DFT results

Crystal	Symmetry	System	Theory	Remark	Result	observed
zirconium niobium molybdenum sulfide ZrNb2MoS8	Cm	-	LDA	doubtful: it includes the strain energy of another functional's geometry	ΔEf -1.39 eV per atom	-
La2Pd4Sb2AsP	P-4m2	superlattice with a 1 + 1 repeat	HISS+SOC	-	calculated E_gap 0.00 eV	-
Ti2Co3Ir3 intermetallic	R-3m	superlattice with a 1 + 1 repeat	SOGGA	-	ΔEf -0.47 eV per atom	-
cerium tin oxide CeSnO4	R-3m	superlattice with a 1 + 1 repeat	PBEsol+D3(BJ)+SOC	-	calculated E_gap 1.71 eV	-
Nb2Fe intermetallic	I4/mmm	-	PBEsol	-	single-crystal elastic constant C44 53.32 GPa; maximum zone-centre phonon frequency ω_max of the modelled cell 242.4 1/cm; Poisson's ratio from the Hill-averaged bulk and shear moduli 0.402; polycrystalline longitudinal sound velocity 5.391 km s⁻¹; isotropic aggregate VS 2.187 km s⁻¹; θD from the mean sound velocity 297.3 K	-
BaCa2Mg intermetallic	P4mm	-	OFR2	-	average volume per atom 40.7 Å^3/atom	-
Ba2Ca2Mg3Cd intermetallic	Fmmm	superlattice with a 1 + 1 repeat	r²SCAN	-	ΔEf -0.08 eV per atom	-
Hf3Ti3Al2 intermetallic	Pmm2	superlattice with a 1 + 1 repeat	MACE-MPA-0 (machine-learned potential)	-	bulk elastic modulus 119 GPa	-
strontium copper oxide SrCu2O2	I4_1/amd	-	vdW-DF2	-	direction-averaged hole mass mh (harmonic mean) 1.000 m_e	-
Cu3Au-type NbIr3	-	-	PBEsol+DMFT	-	largest lasting magnetic moment of any d shell in the paramagnetic regime 0.000 Bohr magnetons; largest instantaneous d-electron local moment 1.690 Bohr magnetons; mass enhancement m*/m 1.011	-
LaWN2	P4/mmm	-	LDA	-	density of states within about 0.4 eV of the Fermi energy 0.334 states/eV per atom	-
magnesium manganese molybdenum oxide MgMnMo2O8	P-1	superlattice with a 2 + 2 repeat	SevenNet-0 (machine-learned potential)	not the ground state	bulk elastic modulus 115 GPa	-
CuCd5 intermetallic	P4/mmm	-	PET-OMat-S (machine-learned potential)	-	single-crystal elastic constant C11 59.49 GPa; single-crystal elastic constant C12 50.03 GPa; single-crystal elastic constant C13 43.56 GPa; single-crystal elastic constant C33 53.72 GPa; single-crystal elastic constant C44 -1.78 GPa; maximum zone-centre phonon frequency ω_max of the modelled cell 145.2 1/cm	-
Cd4Ag intermetallic	I4/m	-	MS-PBEl	-	average volume per atom 20.2 Å^3/atom	-
SrCaTi2O6	P4/mmm	2 + 2 superlattice	SOGGA	-	median energy of optical excitations 5.613 eV	-
cerium platinum silicide CePtSi	I4_1md	-	HSE12s	-	calculated E_gap 0.00 eV	band gap = 0 eV (a metal, no gap)
iron titanium silicide Fe2TiSi	Fm-3m	-	PBEsol	-	direction-averaged hole mass mh (harmonic mean) 0.385 m_e	-
zirconium molybdenum magnesium carbide ZrMoMgC	P6_3mc	-	PBEsol	-	calculated E_gap 0.00 eV	-
CaMgSbI	-	sheet, two layers, parallel, I over Ca	HSE06+D3	-	conduction band minimum below the vacuum level 3.50 eV	-
HfZrTiN	Cm	2 + 2 superlattice	r²SCAN	-	average volume per atom 16.4 Å^3/atom	-
Pt2Pd2Fe3Co3 intermetallic	Pmm2	superlattice with a 1 + 1 repeat	PBEsol	-	net magnetization 1.47 μB per atom	-
strontium calcium indium antimonide Sr2CaIn2Sb4	C2/m	-	HSE06	-	calculated E_gap 0.00 eV	-
YScTa2Ir4Sb4	Pm	superlattice with a 1 + 1 repeat	PET-MAD-S 1.6 (machine-learned potential)	-	average volume per atom 21.0 Å^3/atom	-
Mg2Ag3In intermetallic	P-3m1	-	r2SCAN+SOC	-	density of states within about 0.4 eV of the Fermi energy 0.214 states/eV per atom	-
tungsten boride WB4	Immm	-	RPA@r2SCAN	-	ΔEf -0.10 eV per atom	-
Sc2NAs	R-3m	-	PBEsol	-	ΔEf -1.54 eV per atom	-
hafnium niobium silicide Hf3Nb3Si2	R32	superlattice with a 1 + 1 repeat	MACE-MPA-0 (machine-learned potential)	-	bulk elastic modulus 177 GPa	-
Ti4ZnRh intermetallic	P4/mmm	superlattice with a 1 + 1 repeat	r²SCAN	-	ρ 6.352 g/cm³; average nearest-neighbor distance 2.709 Å; lattice constant a 3.053 Å; c-axis length 10.09 Å; mean interatomic distance between rhodium and its 8 nearest neighbouring atoms 2.682 Å; mean interatomic distance between zinc and its 8 nearest neighbouring atoms 2.737 Å	-
TaPd5 intermetallic	C2/m	-	PBEsol	-	average volume per atom 14.8 Å^3/atom	-
BaMg2Pt	Cmcm	-	MACE-MPA-0 (machine-learned potential)	-	ΔEf -0.59 eV per atom	-
L11 PtCu	-	-	r²SCAN	-	ΔEf -0.19 eV per atom	-
LiCo2Si	Fm-3m	-	PBEsol+DMFT	-	largest lasting magnetic moment of any d shell in the paramagnetic regime 0.095 Bohr magnetons; largest instantaneous d-electron local moment 1.333 Bohr magnetons; mass enhancement m*/m 1.381	-